Calculated properties

Within r²SCAN, tetragonal TiSi₄C₅ (space group I4̄m2) is found to have an elastic stiffness coefficient c33 of 372.8 GPa, an elastic stiffness coefficient c44 of 102.9 GPa, a VRH Poisson's ratio of 0.261, a longitudinal sound speed in the polycrystalline material of 10.53 km s⁻¹, a vt (polycrystal) of 5.983 km s⁻¹ and a θD^el of 893.6 K. Within PET-OMat-S (machine-learned potential), rhombohedral BaCu₂In (space group R3̄m) is found to have a bulk modulus K of 44 GPa. Within PBEsol, monoclinic V₂TaNbC₄ (space group P2/m) is found to have a bulk modulus K of 322 GPa. Al3As3Si3Se2S (space group P31m) was studied in PET-OMat-S+D3(BJ) (machine-learned potential), where its VRH shear modulus G equals 21.98 GPa, its Hill-averaged Young's modulus equals 53.62 GPa, its highest Γ-point phonon frequency of the simulation cell equals 497.8 cm⁻¹, its E_mix (ref. AlAsSiS and AlAsSiSe, both P3m1) equals -1.813 meV/atom and its VRH Poisson's ratio equals 0.220. tetragonal ZnIn₂SnN₄ (space group I4̄2m) was studied in MACE-MPA-0+D3(BJ) (machine-learned potential), where its heat of formation equals -0.05 eV atom⁻¹. Within MS1, orthorhombic distrontium cuprate (space group Immm) is found to have an average DOS within approximately ±0.2 eV of the Fermi level of 0.115 states/eV per atom. tetragonal Ta₂NbSn₂ (space group P4/mbm) was studied in PBEsol, where its V/N equals 19.3 Å3/atom. tetragonal NaAg₄Br₅ (space group I4/mmm) (-1.6% biaxial strain in the (001) plane) was studied in GFN1-xTB (tight binding) (remark: without LO-TO splitting), where its highest-frequency Γ mode without LO–TO splitting equals 158 cm⁻¹. Within mBEEF, Be2Ge2P3Bi (space group C2) is found to have a hole eff. mass (directional harmonic avg.) of 0.209 m_0. As measured, SrZn5 (P6/mmm) has a = 5.549, c = 4.283 Å (D2d). Within r²SCAN, hexagonal SrZn₅ (space group P6/mmm) is found to have a crystal density of 6.311 g cm⁻³, a nearest-neighbor distance averaged over all atoms of 2.717 Å, a lattice constant a of 5.477 Å, a c-axis length of 4.199 Å and a mean distance between the Zn site and its first-shell neighbors of 2.665 Å. Ir2ZnAl (space group P4/mmm) was studied in HSE06 (remark: without LO-TO splitting), where its highest-frequency Γ mode without LO–TO splitting equals 372 cm⁻¹. Within HSE06, cubic CaAlF₆ (space group Fm3̄m) (+1.5% uniaxial strain along [111]) is found to have an average DOS within approximately ±0.2 eV of the Fermi level of 1.219 states/eV per atom, an energy relative to the unstrained structure of 0.277 meV/atom and a stress along the uniaxial loading direction (positive for tension) of 0.339 GPa.